DFT results

Ta3Rh in Pm-3n
functional: r2SCAN
reflectance (450 nm): 69 %
reflectance (550 nm): 64 %
reflectance (633 nm): 65 %
reflectance (650 nm): 64 %

ZrVPt6 in P4/mmm
functional: r2SCAN
unscreened plasma energy of free electrons: 3.37 eV
sunlight absorbed by an opaque piece: 41 %
daylight through a 10 nm film: 12 %
width of hyperbolic range: 0.00 eV
mean interband ε2 from 800 to 2500 nm: 32

Mg<sub>2</sub>Co<sub>3</sub>CrS<sub>8</sub> in #166
functional: r2SCAN
net moment: 0.0 μB per atom

Sr3PbNiO6 in R-3c
functional: r2SCAN+U
bulk over shear modulus: 1.83
longitudinal sound speed: 5.33 km/s
transverse sound speed: 3.00 km/s
mean sound speed: 3.34 km/s
Debye temperature: 412 K
minimum lattice thermal conductivity: 1.1 W/(m K)

Ti<sub>3</sub>Ru<sub>2</sub> in #123
functional: r2SCAN
energy of formation: -0.7 eV per atom

hexagonal barium fluoride
functional: r2SCAN
remark: elastically unstable
elastic constant (C11): 106 GPa
elastic constant (C12): 114 GPa
elastic constant (C13): 36.1 GPa
elastic constant (C33): 67.4 GPa
elastic constant (C44): 26.0 GPa

Zr<sub>6</sub>AgC<sub>4</sub> in #63
functional: r2SCAN
reflectance (450 nm): 42 %
reflectance (550 nm): 41 %
reflectance (633 nm): 44 %
reflectance (650 nm): 44 %

La2ReO5 in I4/m
functional: HSE06
calculated least direct gap: 2.15 eV
calculated band gap with spin-orbit coupling: 1.99 eV
calculated least direct gap with spin-orbit coupling: 2.00 eV